Computed values

compound & space group & system & functional & remark & result & expt. \\
\hline
AlGaTiO$_{5}$ & No. 36 & - & r²SCAN-L & doubtful: it includes the strain energy of another functional's geometry & energy of mixing from Al2TiO5 and Ga2TiO5 in the Cmcm structure 4.519 meV/atom & - \\
Cu$_{2}$MoTe$_{4}$ & No. 82 & neutral $\mathrm{V_{Te}}$, 35-atom cell & r²SCAN+rVV10 & - & mean outward shift of the defect site's first shell of neighbours -0.072 Å; largest shift of a host atom 0.303 Å & - \\
(110) WRh surface & No. 123 & 5.8 Å film & PBEsol & - & work function 4.74 eV & - \\
WMoS$_{2}$Se$_{2}$ & No. 31 & $\mathrm{Ta_{W}}$, 1 in 4 & r²SCAN & doubtful: it includes the strain energy of another functional's geometry & substitution energy -0.80 eV & - \\
(11$\bar{2}$0) V$_{4}$N$_{2}$PAs surface & No. 187 & 7.5 Å film & r²SCAN+SOC & doubtful: it includes the strain energy of another functional's geometry & surface energy 1.66 J/m2 & - \\
FeB4 & Pnnm & (001) surface, 4.5 Å film & PBEsol & - & mean distance to the nearest neighbour 1.720 Å; distance between the film's outermost nuclei 2.807 Å; shortest distance between two atoms 1.657 Å & - \\
BaOsF$_{6}$ & No. 166 & $\mathrm{K_{Ba}}$, 1 in 4 & r²SCAN & - & lattice constant a 7.533 Å; lattice constant c 7.252 Å; mean distance from the doped site to its 12 nearest neighbours 2.911 Å; change in volume per atom 0.498 % & - \\
CsPO$_{3}$ & No. 62 & neutral $\mathrm{V_{O}}$ (2-fold site), 40-atom cell, from the pure elements & PBEsol & - & formation energy 3.99 eV & - \\
Sn$_{3}$SiSe$_{6}$O$_{2}$ & No. 21 & - & PBEsol & - & formation energy -0.47 eV/atom & - \\
CaMg$_{5}$La$_{2}$ & No. 12 & neutral $\mathrm{La_{Ca}}$, 32-atom cell, from the pure elements & r²SCAN & - & formation energy -0.14 eV & - \\
(001) Ca$_{2}$CdO$_{3}$ surface & No. 71 & 5.0 Å film & HSE06 & - & mean distance to the nearest neighbour 2.311 Å; distance between the film's outermost nuclei 3.192 Å; shortest distance between two atoms 2.298 Å & - \\
HgTeSe$_{2}$ & - & $\mathrm{Sb_{Se}}$ in a sheet, 1 in 24 & LDA & doubtful & net spin moment of the cell 0.006 μB; largest spin moment on one atom 0.001 μB & - \\
(010) Rh2O3(II)-type In$_{2}$O$_{3}$ surface & - & 5.5 Å film & r²SCAN & - & ionization potential 6.48 eV & In2O3 (Ia-3): ionisation energy = 8.15 eV \\
MgPtIn4 & I4/mcm & - & HSE06 & - & density of states within about 0.4 eV of the Fermi level 0.332 states/eV per atom & - \\
CoNiCr$_{4}$S$_{8}$ & No. 119 & neutral $\mathrm{H_{i}}$, 28-atom cell & PBEsol & doubtful & density of states within about 0.4 eV of the Fermi level 0.521 states/eV per atom; spin polarisation near the Fermi level 57.60 %; net spin moment of the cell 15.79 μB; largest spin moment on one atom 2.404 μB & - \\
CaYAu$_{2}$Ga$_{4}$ & No. 38 & $\mathrm{Ti_{Ca}}$, 1 in 4 & HSE06 & - & substitution energy 1.64 eV & - \\